Simulation summary

Calculations on the gas-phase dissociative ionization e⁻ + CMe4 → tBu⁺ + CH3 + 2 e⁻ (parent molecule: neopentane) with PBE0-D3(BJ)//ωB97X-D3(BJ) yield a thermochemical onset at 0 K of 10.22 eV.
With PBE0-D3(BJ)//ωB97X-D3(BJ), we obtain for the gas-phase dissociative ionization e⁻ + CoCl2(py) → CoCl2 + pyridine⁺ + 2 e⁻ (py: pyridine) (remark: not checked against measurements) a thermochemical onset at 0 K of 10.28 eV.
Calculations on electron ionization of gaseous Ga(CF$_3$)$_3$ with neutral loss of Ga(CF$_3$)$_2$ to leave CF$_3$⁺ and 2 free electrons with ωB97M-V//ωB97X-D3(BJ) (remark: not checked against measurements) yield a thermochemical onset at 0 K of 11.90 eV.
With B2GP-PLYP-D3(BJ)//ωB97X-D3(BJ), we obtain for the electron-attachment-induced cleavage of vapor-phase CF$_3$COF into neutral CF$_3$CO and the atomic fluorine anion (parent molecule: trifluoroacetyl fluoride) (remark: not checked against measurements) a thermochemical onset at 0 K of 1.63 eV.
Calculations on the gas-phase ion-pair formation e⁻ + WBr5 → WBr4⁺ + Br⁻ + e⁻ with r2SCAN-D4//ωB97X-D3(BJ) (remark: not checked against measurements) yield a thermochemical onset at 0 K of 6.53 eV.
With B2GP-PLYP-D3(BJ)//ωB97X-D3(BJ), we obtain for the gas-phase ion-pair formation e⁻ + i-C3F7CN → (CF3)2CCN⁺ + F⁻ + e⁻ (parent molecule: heptafluoroisobutyronitrile) (remark: not checked against measurements) a thermochemical onset at 0 K of 11.68 eV.
With r2SCAN-D4//ωB97X-D3(BJ), we obtain for the reaction SnF$_3$(OH)(g) + e⁻ → SnF$_2$(OH)⁺(g) + F⁻(g) + e⁻ (remark: not checked against measurements) a thermochemical onset at 0 K of 10.71 eV.
With B2GP-PLYP-D3(BJ)//ωB97X-D3(BJ), we obtain for the gas-phase ion-pair formation e⁻ + ZnCl(OCH2CF3) → ZnCl⁻ + OCH2CF3⁺ (rearranged) + e⁻ (remark: not checked against measurements) a thermochemical onset at 0 K of 9.45 eV.
Calculations on the gas-phase ion-pair formation e⁻ + ReMe → Re⁺ + CH3⁻ + e⁻ with CCSD(T)//ωB97X-D3(BJ) (remark: not checked against measurements) yield a thermochemical onset at 0 K of 9.58 eV.
With B2GP-PLYP-D3(BJ)//ωB97X-D3(BJ), we obtain for the gas-phase dissociative ionization e⁻ + MoO2Cl(NEtMe) → MoOCl(NEtMe) + O⁺ + 2 e⁻ (remark: not checked against measurements; a ground state's spin is unsure) a thermochemical onset at 0 K of 20.52 eV.
With ωB97M-V//ωB97X-D3(BJ), we obtain for the gas-phase dissociative ionization e⁻ + MoCl4(NH2) → MoCl3(NH2) + Cl⁺ + 2 e⁻ (remark: not checked against measurements) a thermochemical onset at 0 K of 15.32 eV.
Calculations on the gas-phase dissociative ionization e⁻ + La(SMe)3 → La(SMe)2 + SMe⁺ + 2 e⁻ with r2SCAN-D4//ωB97X-D3(BJ) (remark: not checked against measurements) yield a thermochemical onset at 0 K of 12.81 eV.